Relaxed structures from a DFT study of interstitial O near the interface of amorphous SiO2 on amorphous InGaZnO4

They can include metastable forms and reference structures, such as a clean host or a free molecule. Learned potentials proposed many of the starting structures, and made any amorphous part.

A periodic cell (Ga20In20O151Si35Zn20, charge +1, net moment 1 μB), relaxed in HSE06:
246
Lattice="11 0 0 0 11 0 0 0 26.3236" pbc="T T T"
O 6.878 4.566 0.008
O 4.76 10.326 0.024
Si 9.319 10.085 0.093
O 7.628 9.975 0.177
O 9.768 0.554 0.406
O 6.723 1.909 0.416
O 1.562 7.501 0.519
Zn 8.857 2.157 0.556
O 4.651 3.77 0.573
Zn 0.439 5.816 0.582
Ga 6.282 0.168 0.71
O 2.171 2.501 0.723
O 2.14 10.446 0.815
In 5.395 5.817 0.91
O 9.53 6.058 0.987
O 6.636 7.483 1.123
O 10.001 9.056 1.175
In 8.612 7.613 1.853
Ga 0.945 8.728 1.902
Zn 3.019 3.873 1.964
In 1.926 1.006 2.193
O 9.093 3.21 2.16
O 1.078 4.735 2.181
O 6.059 10.795 2.477
O 4.338 5.418 2.681
Zn 4.629 9.391 2.702
Ga 10.729 3.596 2.843
O 2.747 8.466 2.837
O 0.017 7.483 3.082
O 0.765 10.25 3.132
O 6.031 2.837 3.2
O 0.487 2.007 3.336
O 3.163 2.542 3.448
Zn 7.888 2.461 3.417
O 3.524 10.945 3.351
O 8.187 8.548 3.651
Ga 5.569 4.508 3.784
Zn 3.693 7.001 3.755
Zn 7.432 10.3 3.823
O 7.03 5.612 3.917
Zn 0.84 5.902 3.887
In 5.047 1.212 4.01
O 8.581 0.833 4.224
Ga 2.265 9.84 4.15
O 5.167 8.234 4.257
O 10.392 4.51 4.476
In 10.659 0.6 4.646
Zn 6.874 7.405 4.831
In 9.99 8.16 4.753
O 2.448 6.135 4.961
Ga 2.564 2.193 5.165
In 8.445 4.919 5.317
O 6.208 10.921 5.262
O 1.75 0.554 5.417
O 4.788 4.564 5.454
O 7.317 3.158 5.628
O 2.658 9.019 5.707
O 10.524 9.835 5.729
O 8.644 6.928 5.808
O 4.258 1.871 5.925
Zn 5.096 9.357 5.948
O 0.248 7.021 6.09
In 7.926 1.204 6.336
O 10.112 1.828 6.31
O 1.875 3.551 6.262
Zn 10.876 3.62 6.286
Ga 3.175 4.949 6.28
Ga 1.962 7.512 6.509
Ga 5.667 3.492 6.723
O 6.242 7.961 6.913
O 9.463 4.752 7.232
In 2.017 10.468 7.256
O 3.224 6.426 7.415
Ga 10.035 6.591 7.441
O 8.145 10.484 7.508
O 6.139 1.824 7.615
Zn 10.016 9.795 7.6
O 4.274 10.142 7.566
Ga 4.51 0.963 7.665
O 6.509 4.878 7.752
O 3.981 3.894 7.899
Ga 7.528 8.787 7.936
Zn 5.316 6.625 8.043
O 2.753 1.239 8.246
O 1.643 8.585 8.169
Zn 10.38 1.624 8.321
O 9.229 8.057 8.262
O 0.322 10.931 8.447
O 8.499 2.21 8.458
Ga 2.411 3.018 8.469
Ga 7.961 4.005 8.57
O 0.47 6.11 8.688
O 0.577 3.207 8.776
Ga 6.848 1.456 9.377
In 2.318 6.985 9.414
O 4.387 7.63 9.517
Ga 10.837 4.684 9.613
O 5.052 0.693 9.683
O 6.884 9.034 9.66
In 4.796 9.608 9.722
Zn 4.909 4.137 9.81
O 8.994 4.99 9.777
O 6.67 3.249 10.005
Zn 0.91 9.645 9.996
O 3.164 3.043 10.26
O 3.488 5.585 10.6
O 6.279 6.005 10.564
O 2.865 10.098 10.742
O 7.62 0.651 10.846
In 3.109 1.11 10.908
Ga 8.035 6.123 10.858
O 10.301 10.362 10.867
In 8.363 9.652 10.984
O 1.383 7.996 11.1
O 0.519 4.985 11.31
Ga 4.794 6.722 11.349
O 9.716 2.5 11.481
Zn 2.38 4.28 11.528
O 9.01 7.424 11.611
Ga 10.569 0.897 11.871
In 7.695 2.483 11.879
O 1.269 1.59 11.971
O 4.751 8.456 12.097
O 7.98 4.686 12.271
In 0.16 6.917 12.386
Zn 10.603 3.833 12.61
O 5.792 2.673 12.651
In 2.7 8.942 12.724
O 7.568 9.458 12.908
O 3.625 1.148 12.958
O 4.512 5.674 13.162
O 7.329 5.211 13.255
O 9.907 0.031 13.435
O 2.148 6.886 13.438
O 2.386 4.179 13.47
O 5.934 0.14 13.645
Si 5.077 1.508 13.59
Zn 8.487 7.86 13.598
Ga 5.75 9.169 13.568
O 10.21 5.517 13.656
O 10.382 8.373 13.721
O 1.351 10.133 13.754
Zn 7.908 0.147 13.934
Si 3.044 5.628 13.928
In 1.915 2.015 13.981
O 8.226 2.081 14.05
O 10.864 2.678 14.133
Si 10.822 9.867 14.163
In 5.589 4.155 14.322
O 6.629 7.759 14.502
O 4.072 9.243 14.518
O 4.847 2.354 14.928
Si 9.491 2.543 14.985
Si 9.768 5.459 15.216
O 9.106 4.024 15.532
O 3.401 5.582 15.512
O 8.649 6.633 15.463
O 6.338 5.318 15.729
Si 7.006 6.746 15.722
O 10.352 10.017 15.724
O 2.041 1.977 15.957
O 0.051 5.693 16.146
Si 4.058 9.696 16.091
O 9.751 1.547 16.223
O 5.388 10.593 16.279
O 7.89 10.814 16.439
O 2.746 10.512 16.515
Si 9.507 0.016 16.669
Si 2.44 0.993 17.137
O 4.393 3.764 17.099
Si 3.567 5.133 17.074
O 6.68 7.439 17.137
O 4.236 8.456 17.09
Si 6.502 0.198 17.254
O 6.284 1.793 17.412
O 2.073 4.963 17.674
Si 0.559 5.53 17.661
Si 5.259 7.52 17.916
O 3.749 1.433 18.002
Si 4.933 2.525 17.969
O 4.435 6.14 17.993
O 1.244 0.903 18.215
O 9.891 10.768 18.201
O 0.549 7.018 18.297
O 10.561 4.564 18.492
O 6.465 10.534 18.725
Si 10.903 0.712 19.061
O 10.075 2.082 19.28
O 5.323 3.077 19.441
O 5.704 8.102 19.364
O 2.586 8.138 19.608
Si 1.148 7.403 19.735
Si 10.323 3.59 19.761
Si 5.855 9.632 19.917
O 4.33 9.995 20.341
O 0.256 0.043 20.474
O 3.106 4.002 20.463
O 0.158 8.411 20.514
O 1.352 6.045 20.571
O 0.636 3.544 20.684
Si 4.686 3.848 20.693
O 9.09 4.114 20.688
O 5.242 5.363 20.868
Si 3.322 8.851 20.87
Si 1.761 4.589 21.105
Si 0.601 9.738 21.344
O 6.723 9.811 21.253
O 4.04 7.677 21.742
O 2.172 9.604 21.716
O 4.96 3.013 22.044
Si 4.997 6.417 22.068
Si 8.813 3.973 22.274
O 6.462 6.962 22.424
O 7.537 3.035 22.539
O 1.899 4.731 22.7
O 10.822 9.821 22.733
O 8.884 8.046 22.837
Si 6.755 10.379 22.786
O 6.075 0.841 22.897
Si 6.11 2.437 23.01
O 10.154 3.441 22.997
O 8.529 5.418 23.004
O 8.333 10.611 23.105
Si 7.842 6.885 23.211
O 4.351 5.579 23.323
Si 9.426 9.472 23.412
O 6.093 9.37 23.833
Si 2.908 5.071 23.897
O 5.784 2.901 24.531
Si 10.563 3.467 24.566
O 2.357 6.354 24.733
O 0.727 2.382 24.83
O 2.962 3.709 24.79
O 7.572 6.921 24.82
O 9.684 9.402 24.995
O 2.971 0.931 25.109
O 2.833 9.097 25.072
O 10.883 4.954 25.169
O 9.127 3.2 25.31
Si 2.239 2.379 25.424
In 8.698 5.284 25.632
In 6.186 8.459 25.619
Si 2.754 7.589 25.703
Si 3.159 10.49 25.879
Si 5.955 3.227 26.1
O 4.307 7.292 26.177

A periodic cell (Ga20In20O151Si35Zn20, charge +1, net moment 1 μB), relaxed in HSE06:
246
Lattice="11 0 0 0 11 0 0 0 26.3236" pbc="T T T"
O 6.876 4.569 0.004
O 4.758 10.326 0.024
Si 9.317 10.088 0.091
O 7.625 9.977 0.176
O 9.764 0.558 0.406
O 6.719 1.911 0.411
O 1.56 7.503 0.517
Zn 8.852 2.16 0.558
O 4.649 3.774 0.57
Zn 0.436 5.818 0.581
Ga 6.279 0.17 0.709
O 2.172 2.503 0.72
O 2.136 10.447 0.814
In 5.394 5.819 0.908
O 9.528 6.061 0.985
O 6.634 7.485 1.121
O 10 9.059 1.173
In 8.61 7.616 1.85
Ga 0.944 8.732 1.9
Zn 3.016 3.876 1.963
In 1.923 1.008 2.19
O 9.089 3.212 2.163
O 1.076 4.738 2.18
O 6.057 10.797 2.475
O 4.336 5.421 2.679
Zn 4.628 9.393 2.7
Ga 10.726 3.599 2.842
O 2.746 8.469 2.835
O 0.017 7.486 3.08
O 0.763 10.253 3.131
O 6.028 2.84 3.199
O 0.486 2.01 3.335
O 3.522 10.948 3.348
O 3.162 2.544 3.446
Zn 7.885 2.466 3.425
O 8.186 8.55 3.649
Ga 5.567 4.512 3.782
Zn 3.692 7.004 3.753
Zn 7.431 10.303 3.821
O 7.029 5.615 3.917
Zn 0.84 5.905 3.886
In 5.045 1.215 4.009
Ga 2.264 9.843 4.148
O 8.58 0.834 4.224
O 5.166 8.237 4.256
O 10.39 4.514 4.475
In 10.658 0.603 4.645
Zn 6.873 7.409 4.83
In 9.99 8.163 4.751
O 2.447 6.138 4.96
Ga 2.563 2.197 5.163
In 8.443 4.924 5.318
O 6.207 10.923 5.26
O 1.749 0.557 5.416
O 4.787 4.567 5.452
O 7.319 3.159 5.624
O 2.657 9.022 5.705
O 10.522 9.838 5.729
O 8.644 6.933 5.807
O 4.257 1.874 5.923
Zn 5.095 9.359 5.947
O 0.248 7.025 6.088
In 7.926 1.206 6.336
O 10.111 1.83 6.31
O 1.873 3.555 6.259
Zn 10.874 3.623 6.284
Ga 3.174 4.952 6.279
Ga 1.962 7.515 6.508
Ga 5.666 3.494 6.721
O 6.241 7.964 6.912
O 9.464 4.755 7.231
In 2.016 10.471 7.255
O 3.224 6.429 7.414
Ga 10.035 6.595 7.44
O 8.143 10.486 7.509
O 6.138 1.827 7.613
Zn 10.015 9.798 7.6
O 4.273 10.145 7.565
Ga 4.51 0.966 7.664
O 6.511 4.881 7.747
O 3.981 3.897 7.898
Ga 7.527 8.789 7.936
Zn 5.315 6.628 8.041
O 2.752 1.242 8.244
O 1.642 8.588 8.167
Zn 10.379 1.627 8.321
O 9.229 8.059 8.262
O 0.321 10.934 8.446
O 8.499 2.213 8.456
Ga 2.411 3.021 8.469
Ga 7.96 4.008 8.569
O 0.47 6.113 8.686
O 0.577 3.21 8.776
Ga 6.847 1.459 9.376
In 2.317 6.989 9.413
O 4.386 7.633 9.516
Ga 10.837 4.687 9.612
O 5.051 0.696 9.682
O 6.883 9.036 9.661
In 4.795 9.611 9.721
Zn 4.908 4.14 9.81
O 8.993 4.993 9.776
O 6.669 3.252 10.003
Zn 0.908 9.648 9.996
O 3.163 3.046 10.26
O 3.486 5.589 10.6
O 6.277 6.007 10.562
O 2.864 10.101 10.741
O 7.618 0.654 10.845
In 3.108 1.113 10.908
Ga 8.033 6.128 10.855
O 10.3 10.366 10.867
In 8.361 9.657 10.984
O 1.381 7.999 11.099
O 0.517 4.988 11.31
Ga 4.793 6.725 11.348
O 9.714 2.503 11.481
Zn 2.378 4.284 11.527
O 9.009 7.427 11.611
Ga 10.568 0.9 11.871
In 7.693 2.486 11.878
O 1.267 1.593 11.97
O 4.75 8.459 12.096
O 7.976 4.689 12.268
In 0.159 6.92 12.386
Zn 10.599 3.837 12.609
O 5.79 2.675 12.651
In 2.699 8.945 12.723
O 7.567 9.461 12.908
O 3.623 1.15 12.958
O 4.51 5.676 13.161
O 7.327 5.212 13.255
O 9.906 0.034 13.436
O 2.147 6.89 13.437
O 2.384 4.182 13.469
O 5.932 0.143 13.645
Si 5.075 1.51 13.59
Zn 8.485 7.862 13.597
Ga 5.749 9.172 13.568
O 10.207 5.521 13.656
O 10.38 8.376 13.72
O 1.35 10.135 13.753
Zn 7.907 0.15 13.935
Si 3.042 5.631 13.927
In 1.913 2.019 13.98
O 8.224 2.084 14.051
O 10.862 2.682 14.132
Si 10.821 9.87 14.163
In 5.587 4.157 14.322
O 6.627 7.761 14.5
O 4.071 9.245 14.517
O 4.845 2.357 14.928
Si 9.489 2.546 14.985
Si 9.766 5.462 15.216
O 9.105 4.027 15.532
O 3.399 5.585 15.511
O 8.647 6.637 15.464
O 6.338 5.321 15.728
Si 7.004 6.748 15.721
O 10.351 10.019 15.724
O 2.038 1.982 15.956
O 0.05 5.696 16.145
Si 4.056 9.7 16.09
O 9.751 1.55 16.222
O 5.388 10.595 16.278
O 7.889 10.817 16.437
O 2.744 10.517 16.512
Si 9.506 0.019 16.668
Si 2.438 0.997 17.136
O 4.391 3.767 17.097
Si 3.565 5.136 17.073
O 6.678 7.443 17.135
O 4.234 8.46 17.089
Si 6.501 0.2 17.252
O 6.283 1.795 17.409
O 2.072 4.966 17.673
Si 0.558 5.534 17.66
Si 5.257 7.524 17.915
O 3.748 1.437 18
Si 4.932 2.529 17.966
O 4.433 6.143 17.992
O 1.242 0.906 18.215
O 9.889 10.772 18.201
O 0.549 7.022 18.296
O 10.559 4.569 18.491
O 6.465 10.537 18.723
Si 10.901 0.715 19.06
O 10.074 2.086 19.278
O 5.323 3.081 19.438
O 5.702 8.106 19.362
O 2.585 8.143 19.606
Si 1.147 7.407 19.734
Si 10.322 3.594 19.76
Si 5.854 9.635 19.915
O 4.33 9.999 20.339
O 0.254 0.046 20.473
O 3.105 4.004 20.459
O 0.158 8.414 20.514
O 1.354 6.049 20.569
O 0.635 3.547 20.681
Si 4.685 3.852 20.689
O 9.089 4.117 20.688
O 5.239 5.367 20.864
Si 3.322 8.855 20.869
Si 1.761 4.592 21.102
Si 0.6 9.742 21.343
O 6.722 9.814 21.252
O 4.039 7.682 21.741
O 2.171 9.609 21.715
O 4.96 3.018 22.04
Si 4.995 6.421 22.065
Si 8.811 3.976 22.274
O 6.462 6.964 22.42
O 7.536 3.039 22.538
O 1.899 4.734 22.697
O 10.821 9.825 22.732
O 8.883 8.049 22.836
Si 6.753 10.383 22.784
O 6.073 0.844 22.893
Si 6.108 2.44 23.007
O 10.152 3.442 22.997
O 8.528 5.421 23.005
O 8.332 10.614 23.104
Si 7.841 6.888 23.21
O 4.35 5.582 23.32
Si 9.424 9.476 23.41
O 6.091 9.373 23.832
Si 2.909 5.072 23.894
O 5.78 2.904 24.527
Si 10.561 3.469 24.566
O 2.357 6.354 24.732
O 0.726 2.384 24.83
O 2.961 3.71 24.787
O 7.57 6.925 24.819
O 9.682 9.406 24.994
O 2.969 0.932 25.107
O 2.831 9.098 25.07
O 10.882 4.956 25.167
O 9.126 3.203 25.311
Si 2.238 2.38 25.422
In 8.696 5.287 25.629
In 6.184 8.462 25.617
Si 2.752 7.59 25.701
Si 3.156 10.491 25.878
Si 5.952 3.23 26.096
O 4.305 7.294 26.176

A periodic cell (Ga20In20O151Si35Zn20), relaxed in HSE06:
246
Lattice="11 0 0 0 11 0 0 0 26.3236" pbc="T T T"
O 6.873 4.569 0.002
O 4.763 10.33 0.01
Si 9.315 10.082 0.088
O 7.623 9.977 0.163
O 9.758 0.556 0.388
O 6.717 1.91 0.408
O 1.554 7.505 0.521
Zn 8.844 2.155 0.581
O 4.648 3.776 0.575
Zn 0.439 5.812 0.589
Ga 6.279 0.169 0.708
O 2.176 2.502 0.721
O 2.145 10.457 0.81
In 5.396 5.818 0.925
O 9.53 6.056 0.987
O 6.648 7.476 1.12
O 9.994 9.058 1.173
In 8.622 7.608 1.87
Ga 0.941 8.72 1.921
Zn 3.008 3.876 1.975
In 1.929 1.007 2.195
O 9.069 3.209 2.177
O 1.07 4.734 2.179
O 6.061 10.786 2.467
O 4.327 5.414 2.681
Zn 4.63 9.387 2.712
Ga 10.714 3.598 2.841
O 2.732 8.464 2.839
O 10.994 7.48 3.084
O 0.764 10.251 3.125
O 6.014 2.834 3.181
O 0.467 2 3.308
O 3.528 10.938 3.342
O 3.152 2.528 3.439
Zn 7.876 2.478 3.471
O 8.184 8.55 3.654
Ga 5.561 4.501 3.786
Zn 3.68 6.999 3.759
Zn 7.427 10.299 3.83
O 7.022 5.607 3.909
Zn 0.823 5.901 3.907
In 5.047 1.208 4.01
O 8.581 0.824 4.23
O 5.16 8.222 4.244
Ga 2.261 9.85 4.157
O 10.376 4.518 4.46
In 10.663 0.601 4.641
Zn 6.864 7.399 4.838
In 9.981 8.16 4.773
O 2.441 6.136 4.958
Ga 2.574 2.195 5.171
O 6.187 10.902 5.249
In 8.429 4.924 5.33
O 1.766 0.547 5.401
O 4.777 4.556 5.449
O 7.319 3.138 5.585
O 2.666 9.014 5.703
O 10.555 9.834 5.725
O 8.628 6.933 5.802
O 4.271 1.878 5.922
Zn 5.082 9.346 5.949
O 0.245 7.015 6.09
O 1.867 3.566 6.208
In 7.952 1.21 6.348
O 10.14 1.828 6.299
Zn 10.888 3.626 6.272
Ga 3.167 4.943 6.288
Ga 1.96 7.513 6.512
Ga 5.645 3.472 6.722
O 6.234 7.944 6.892
O 9.485 4.746 7.2
In 2.024 10.469 7.258
O 3.222 6.426 7.408
Ga 10.051 6.577 7.464
O 8.149 10.458 7.462
O 6.147 1.802 7.6
Zn 10.027 9.803 7.601
O 4.267 10.13 7.568
Ga 4.518 0.947 7.681
O 6.535 4.869 7.686
O 3.979 3.902 7.906
Ga 7.534 8.764 7.91
Zn 5.317 6.603 8.039
O 2.761 1.25 8.218
O 9.246 8.066 8.234
O 1.647 8.582 8.166
Zn 10.409 1.641 8.328
O 8.514 2.19 8.408
O 0.333 10.937 8.443
Ga 2.446 3.014 8.54
Ga 7.958 3.987 8.551
O 0.48 6.095 8.687
O 0.608 3.216 8.783
Ga 6.862 1.419 9.364
In 2.322 6.978 9.419
O 4.403 7.599 9.516
Ga 10.822 4.677 9.623
O 6.881 9.022 9.623
O 5.058 0.675 9.678
O 8.984 5.004 9.714
In 4.803 9.579 9.742
O 6.697 3.224 9.941
Zn 4.945 4.151 9.906
Zn 0.93 9.64 10.003
O 3.201 3.034 10.307
O 3.434 5.589 10.627
O 6.215 5.873 10.603
O 7.646 0.613 10.817
O 2.89 10.097 10.76
O 10.31 10.319 10.855
In 3.172 1.103 10.996
Ga 7.983 5.931 10.993
In 8.379 9.575 10.959
O 1.38 7.99 11.092
O 0.469 4.977 11.326
O 9.757 2.45 11.379
Ga 4.776 6.685 11.398
Zn 2.32 4.278 11.539
O 8.953 7.356 11.568
Ga 10.594 0.875 11.836
In 7.733 2.491 11.819
O 1.302 1.536 11.973
O 4.76 8.451 12.091
O 8.245 4.554 12.266
In 0.146 6.919 12.382
O 5.797 2.649 12.511
Zn 10.362 3.909 12.592
In 2.702 8.913 12.735
O 7.556 9.431 12.868
O 3.64 1.22 13.049
O 4.519 5.705 13.165
O 7.51 5.255 13.287
O 9.916 0.037 13.408
O 2.157 6.884 13.423
O 2.402 4.193 13.475
Zn 8.425 7.742 13.534
O 5.941 0.164 13.634
Si 5.135 1.577 13.589
Ga 5.759 9.184 13.565
O 10.264 5.577 13.726
O 10.306 8.37 13.67
Zn 7.919 0.15 13.814
O 1.327 10.063 13.752
Si 3.059 5.633 13.94
In 1.879 2.105 13.966
O 8.22 2.08 14.018
O 10.826 2.712 14.075
Si 10.788 9.84 14.135
In 5.85 4.254 14.156
O 6.639 7.791 14.527
O 4.082 9.255 14.518
O 5.069 2.494 14.891
Si 9.477 2.548 14.96
Si 9.742 5.471 15.248
O 9.101 4.015 15.545
O 3.348 5.636 15.53
O 8.641 6.641 15.557
O 10.313 9.993 15.696
O 6.261 5.386 15.753
Si 6.999 6.776 15.756
O 2.082 2.025 15.939
Si 4.054 9.724 16.085
O 9.76 1.533 16.182
O 0.028 5.682 16.188
O 5.377 10.629 16.282
O 2.737 10.544 16.494
O 7.883 10.815 16.489
Si 9.5 0.009 16.647
Si 2.453 1.029 17.115
O 4.374 3.782 17.116
Si 3.562 5.154 17.066
O 4.215 8.498 17.106
O 6.663 7.491 17.164
Si 6.494 0.216 17.265
O 6.296 1.812 17.432
O 2.076 4.972 17.702
Si 0.56 5.529 17.683
Si 5.235 7.549 17.922
O 3.764 1.442 17.992
Si 4.938 2.548 17.961
O 4.415 6.168 18
O 1.256 0.957 18.197
O 9.928 10.77 18.174
O 0.543 7.019 18.323
O 10.567 4.567 18.529
O 6.426 10.554 18.741
Si 10.923 0.719 19.037
O 10.078 2.074 19.292
O 5.322 3.087 19.446
O 5.66 8.12 19.385
O 2.576 8.148 19.636
Si 10.322 3.581 19.779
Si 1.142 7.402 19.756
Si 5.827 9.649 19.929
O 0.291 0.036 20.444
O 4.31 10.014 20.385
O 3.094 3.992 20.474
O 0.148 8.405 20.541
O 1.352 6.046 20.595
O 0.626 3.539 20.717
Si 4.676 3.852 20.691
O 9.079 4.096 20.701
O 5.22 5.371 20.873
Si 3.311 8.857 20.899
Si 1.756 4.586 21.118
Si 0.594 9.745 21.344
O 6.71 9.819 21.261
O 4.032 7.684 21.77
O 2.156 9.598 21.752
O 4.956 3.021 22.046
Si 4.991 6.422 22.076
Si 8.805 3.966 22.286
O 6.463 6.959 22.419
O 7.529 3.031 22.558
O 1.902 4.732 22.713
O 10.791 9.862 22.718
O 8.88 8.05 22.832
Si 6.731 10.378 22.794
O 6.053 0.841 22.908
Si 6.096 2.438 23.017
O 10.142 3.433 23.013
O 8.527 5.418 23.006
O 8.306 10.612 23.127
Si 7.841 6.886 23.21
O 4.356 5.581 23.337
Si 9.412 9.481 23.411
O 6.069 9.36 23.833
Si 2.912 5.073 23.907
O 5.767 2.904 24.534
Si 10.56 3.466 24.579
O 2.36 6.355 24.743
O 0.729 2.384 24.833
O 2.965 3.709 24.795
O 7.573 6.925 24.818
O 9.686 9.398 24.991
O 2.973 0.933 25.099
O 2.831 9.097 25.073
O 10.884 4.957 25.169
O 9.13 3.202 25.333
Si 2.242 2.379 25.426
In 8.694 5.286 25.637
In 6.184 8.46 25.626
Si 2.752 7.593 25.712
Si 3.161 10.494 25.875
Si 5.948 3.231 26.102
O 4.304 7.297 26.193

A periodic cell (Ga20In20O151Si35Zn20), relaxed in HSE06:
246
Lattice="11 0 0 0 11 0 0 0 26.3236" pbc="T T T"
O 4.751 10.332 0.017
Si 9.308 10.089 0.083
O 7.617 9.987 0.166
O 9.756 0.561 0.383
O 6.71 1.916 0.405
O 1.552 7.511 0.526
Zn 8.835 2.155 0.592
O 4.638 3.786 0.559
Zn 0.447 5.818 0.584
Ga 6.267 0.178 0.705
O 2.155 2.522 0.71
O 2.125 10.471 0.807
In 5.401 5.819 0.926
O 9.544 6.056 1.005
O 6.681 7.455 1.113
O 9.991 9.063 1.163
In 8.645 7.604 1.908
Ga 0.911 8.746 1.92
Zn 2.997 3.895 1.966
In 1.891 1.034 2.183
O 9.044 3.232 2.167
O 1.054 4.761 2.192
O 6.033 10.817 2.464
O 4.307 5.441 2.669
Zn 4.586 9.434 2.699
O 2.675 8.499 2.842
Ga 10.673 3.647 2.851
O 10.935 7.519 3.097
O 0.722 10.291 3.125
O 5.983 2.885 3.171
O 0.444 2.05 3.311
O 3.491 10.964 3.341
O 3.138 2.532 3.396
Zn 7.845 2.551 3.485
Zn 3.651 7.03 3.729
O 8.156 8.587 3.663
Ga 5.547 4.549 3.797
Zn 7.398 10.343 3.829
O 7.001 5.67 3.92
Zn 0.787 5.936 3.9
In 5.008 1.256 3.997
O 8.544 0.875 4.228
O 5.113 8.268 4.219
Ga 2.22 9.892 4.159
O 10.287 4.601 4.445
In 10.624 0.651 4.633
Zn 6.82 7.458 4.828
In 9.947 8.207 4.801
O 2.396 6.227 4.946
Ga 2.507 2.239 5.122
O 6.149 10.949 5.239
O 1.713 0.587 5.404
O 4.744 4.632 5.441
In 8.363 4.994 5.398
O 7.285 3.2 5.561
O 2.62 9.082 5.719
O 10.463 9.903 5.742
O 4.191 1.894 5.896
O 8.592 7.001 5.859
Zn 5.034 9.398 5.919
O 1.752 3.665 5.983
O 0.209 7.087 6.136
Zn 10.83 3.705 6.231
In 7.923 1.286 6.333
O 10.111 1.899 6.285
Ga 3.081 4.963 6.252
Ga 1.938 7.566 6.497
Ga 5.567 3.558 6.76
O 6.178 7.984 6.856
O 9.46 4.82 7.274
In 1.986 10.552 7.273
O 3.143 6.455 7.402
Ga 10.009 6.667 7.505
O 4.229 10.193 7.545
O 8.048 10.541 7.499
Ga 4.481 1.015 7.645
O 6.101 1.887 7.577
Zn 9.95 9.926 7.617
O 3.852 3.938 7.748
O 6.541 4.93 7.662
Ga 7.479 8.799 7.875
Zn 5.288 6.547 7.963
O 1.643 8.657 8.204
O 2.764 1.308 8.319
Zn 10.432 1.758 8.305
O 9.206 8.17 8.266
O 0.293 0.02 8.447
O 8.505 2.258 8.367
Ga 7.925 4.049 8.593
Ga 2.546 3.088 8.705
O 0.687 3.294 8.827
O 0.377 6.192 8.774
Ga 6.876 1.406 9.293
In 2.272 7.004 9.403
O 4.433 7.603 9.431
O 6.842 8.995 9.602
O 5.093 0.689 9.653
Ga 10.796 4.708 9.652
In 4.784 9.612 9.655
O 8.954 4.899 9.891
O 6.758 3.195 9.972
Zn 0.966 9.645 9.976
O 3.339 3.09 10.448
O 7.768 0.573 10.669
O 3.286 5.755 10.726
O 2.918 10.108 10.727
O 6.24 5.829 10.774
In 8.399 9.55 10.849
Zn 5.209 3.92 10.931
O 10.36 10.239 10.897
In 3.249 1.099 11.016
O 1.396 8.023 11.143
Ga 4.764 6.804 11.178
Ga 7.982 5.706 11.306
O 9.883 2.388 11.397
O 0.454 4.956 11.363
Zn 2.315 4.339 11.588
In 7.873 2.426 11.688
O 8.99 7.186 11.701
Ga 10.683 0.798 11.848
O 1.371 1.504 11.986
O 4.75 8.469 12.052
O 5.886 2.251 12.311
In 0.159 6.896 12.377
Zn 10.345 3.872 12.62
O 8.013 4.359 12.605
In 2.706 8.896 12.741
O 7.612 9.417 12.766
O 4.971 4.504 12.881
O 3.676 1.148 13.11
O 4.459 5.825 13.138
O 9.955 0.034 13.447
O 2.354 4.207 13.536
O 2.138 6.898 13.521
Zn 8.543 7.869 13.537
Ga 5.785 9.1 13.511
Si 5.214 1.417 13.556
O 10.29 5.528 13.73
O 10.409 8.372 13.723
O 5.972 10.985 13.677
Zn 7.945 0.1 13.776
O 1.386 10.113 13.776
In 1.924 2.07 13.971
Si 3.001 5.624 14.019
O 8.227 2.041 14.096
O 10.859 2.679 14.116
In 6.599 3.83 14.198
Si 10.858 9.853 14.174
O 6.739 7.736 14.435
O 4.119 9.144 14.532
O 5.392 2.316 14.85
Si 9.527 2.495 15
Si 9.803 5.426 15.252
O 9.077 3.986 15.517
O 6.388 5.291 15.526
O 8.702 6.599 15.53
O 3.376 5.642 15.578
Si 7.054 6.706 15.664
O 10.382 9.996 15.735
O 2.145 1.97 15.941
Si 4.088 9.638 16.089
O 9.794 1.52 16.249
O 0.087 5.57 16.193
O 5.41 10.54 16.314
O 2.779 10.476 16.499
O 7.924 10.774 16.492
Si 9.533 10.981 16.684
Si 2.49 0.961 17.115
O 4.423 3.703 17.057
Si 3.606 5.077 17.076
O 6.659 7.37 17.073
O 4.231 8.411 17.118
Si 6.529 0.156 17.272
O 6.327 1.751 17.458
O 2.124 4.893 17.728
Si 0.611 5.457 17.699
Si 5.272 7.465 17.903
O 3.789 1.387 18.004
Si 4.963 2.491 17.959
O 4.484 6.067 18.013
O 1.277 0.892 18.181
O 9.943 10.726 18.213
O 0.575 6.964 18.296
O 10.603 4.514 18.54
O 6.492 10.495 18.747
Si 10.957 0.678 19.052
O 10.116 2.034 19.302
O 5.746 8.05 19.345
O 5.321 3.071 19.432
O 2.595 8.085 19.615
Si 1.15 7.367 19.735
Si 10.351 3.537 19.799
Si 5.872 9.577 19.913
O 4.342 9.935 20.328
O 0.338 0.017 20.463
O 3.113 4.005 20.484
O 0.166 8.391 20.503
O 1.325 6.015 20.585
O 0.653 3.501 20.739
Si 4.693 3.827 20.693
O 9.096 4.055 20.696
O 5.276 5.327 20.889
Si 3.336 8.8 20.871
Si 1.765 4.573 21.13
Si 0.626 9.707 21.341
O 6.718 9.761 21.265
O 4.055 7.633 21.743
O 2.191 9.546 21.73
O 4.955 2.973 22.034
Si 5.021 6.386 22.081
Si 8.807 3.948 22.282
O 6.477 6.952 22.431
O 7.527 3.019 22.552
O 1.907 4.749 22.719
O 10.83 9.812 22.719
O 8.902 8.032 22.828
Si 6.758 10.352 22.787
O 6.076 0.813 22.896
Si 6.101 2.411 23.013
O 10.141 3.417 23.015
O 8.537 5.406 22.978
O 8.339 10.597 23.083
Si 7.863 6.87 23.209
O 4.372 5.558 23.34
Si 9.434 9.463 23.401
O 6.108 9.349 23.846
Si 2.922 5.072 23.914
O 5.762 2.882 24.525
Si 10.556 3.462 24.582
O 0.725 2.378 24.822
O 2.966 3.701 24.785
O 2.381 6.354 24.755
O 7.602 6.911 24.816
O 9.68 9.405 24.985
O 2.969 0.935 25.099
O 2.825 9.1 25.078
O 10.885 4.954 25.169
O 9.128 3.202 25.338
Si 2.234 2.379 25.42
In 6.212 8.45 25.637
In 8.699 5.281 25.666
Si 2.757 7.598 25.725
Si 3.151 10.498 25.881
Si 5.938 3.231 26.092
O 4.311 7.313 26.207
O 6.863 4.569 26.306
